DFT results

## Si(100) 2×1 with both atoms of every dimer bearing one H, etch step (*Si)2(*SiH)SiF + HF(g) + H2O(g) → (*Si)2SiF2 + *SiH2 + H2O(g) (HF breaking the Si-Si dimer bond, with H2O as the proton's relay), 1.18 nm² cell
ωB97M-V//r2SCAN+rVV10 with a CCSD(T) cluster correction results
remark: r2SCAN+rVV10 missed its lab check on barriers
forward activation barrier starting from the adsorbed reactant: 1.25 eV
E_TS − E_separated reactants: 0.53 eV
reverse activation energy from the adsorbed products: 2.33 eV